1. (0001) surface of β-Si₃N₄ bearing 6.0 NH₂ and 6.0 NH per square nanometer, gain peak (mostly the C-O stretch of CO bonded to Mo; the lower in wavenumber of 2 such) in the infrared difference spectrum (after less before, reacting groups only, field normal to the surface, 20 cm-1 line width) of the step Mo(CO)6 → Mo(CO)5* + CO, 1.5 nm² cell: r2SCAN+rVV10 (remark: such values missed their lab check in r2SCAN+rVV10; the product may have lower forms) harmonic vibrational frequency 2015 cm-1
2. 4H-SiC, C-O pair (Cᵢ–Oᵢ), 4H polytype, charge +2, Cs symmetry, local vibrational mode: the 6th highest of 6 found about its light atoms, in a phonon gap: r2SCAN (remark: its lab check passed, but had no case like this; further local modes may be missing) harmonic frequency 661 cm-1, harmonic frequency ω with the defect oxygen atom labeled as ¹⁸O instead of ¹⁶O 651 cm-1, harmonic frequency with one ²⁸Si atom 1.74 Å from the defect's O replaced by ³⁰Si 656 cm-1
3. hydroxylated (111) surface of bixbyite In₂O₃ with a bridging OH density of 3.4 nm⁻², band of the O-H stretch of OH bonded to Hf and In (one mode per cell) at the reacting site after the step O-H* + HfCl4 → O-HfCl3* + HCl, 1.8 nm² cell: PBEsol (remark: such values missed their lab check in r2SCAN+rVV10; the product may have lower forms) harmonic vibrational frequency 3619 cm-1
4. amorphous SiO2 with 4.1 OH per nm², band of the skeletal bend at N bonded to two C and Hf (mixed with the skeletal bend at Hf bonded to three N and O; 2 modes per cell) at the reacting site after the step O-H* + Hf(NEtMe)4 → O-Hf(NEtMe)3* + HNEtMe, 1.5 nm² cell: rev-vdW-DF2 (remark: such values missed their lab check in r2SCAN+rVV10; one small patch, and a learned potential made the glass; the product may have lower forms; less sure, as it couples to atoms that were held) ω_harm (intensity-weighted mean) 410 cm-1